Within DFT (PBEsol), beta-HgS is found to have a lattice constant a of 5.889 Å. In experiments on it, a = 5.85 Å (zincblende, 300 K).

Within DFT (PBEsol), the (110) face of NaCl-type AgI (12.7 Å thick film) is found to have a surface energy of 0.28 J/m2.

orthorhombic WMo₂Si₆ (C222) was studied in PET-OMAD-S (machine-learned potential), where its energy of formation equals -0.52 eV/atom.

Neutral V_W (site 3 of 3) in trigonal HfWN₂ (P3) (supercell of 36 atoms) was studied in r2SCAN meta-GGA, where its density of states within about 0.4 eV of the Fermi level equals 0.213 states/eV per atom.

Within DFT-LDA, the (010) face of monoclinic TiVCo₂Si₂ (P2₁/m) (7.2 Å thick film) is found to have a surface energy of 3.25 J/m2.

Within PBE+D3(BJ), a 2D sheet of orthorhombic ordered W₀.₅Mo₀.₅Te₂ (Pmn2₁) (2-layer stack) is found to have a work function of 4.39 eV.

Within revTPSS, orthorhombic ordered CdSe₀.₅S₀.₅ (Pmn2₁) (remark: doubtful: it includes the strain energy of another functional's geometry) is found to have an energy of formation of -0.55 eV/atom.

TaNbW12 (Cmmm) was studied in SCAN (remark: doubtful: the average over energy may be far from the value at the Fermi level itself, and can even change the other way), where its density of states within about 0.4 eV of the Fermi level equals 0.420 states/eV per atom.

Within r2SCAN meta-GGA, Sr substituting for Ba in BaCaTi2O6 (Amm2) (1 in 4) is found to have a lattice constant a of 7.792 Å, a lattice constant b of 5.538 Å, a lattice constant c of 5.558 Å, a mean distance from the doped site to its 12 nearest neighbours of 2.791 Å and a change in volume per atom of -2.138 %.

triclinic SbI₃F₈ (P1̄) was studied in SevenNet-0+D3(BJ) (machine-learned potential), where its volume equals 21.6 Å³/atom.

Within vdW-DF, tetragonal HfZr₂SnO₈ (P4̄2m) is found to have a calculated band gap of 3.55 eV.

Within DFT (PBEsol), the (110) face of tetragonal RuNiSi₂ (P4/mmm) (6.2 Å thick film) is found to have a calculated band gap of 0.00 eV.

Within PET-OMat-S (machine-learned potential), the (001) face of cubic NiAsSe (P2₁3) (11.8 Å thick film) is found to have a surface energy of 0.44 J/m2.

tetragonal La₂HgCuSb₄ (P4̄m2) was studied in DFT (PBEsol), where its calculated band gap equals 0.00 eV.

Neutral V_N in hexagonal ordered Hf₀.₅Zr₀.₅N (P6̄m2) (supercell of 36 atoms) was studied in DFT (PBE), where its mean outward shift of the defect site's first shell of neighbours equals 0.034 Å and its largest shift of a host atom equals 0.090 Å.

Within SevenNet-l3i5 (machine-learned potential), antiperovskite Sc₃InC is found to have a volume of 18.9 Å³/atom.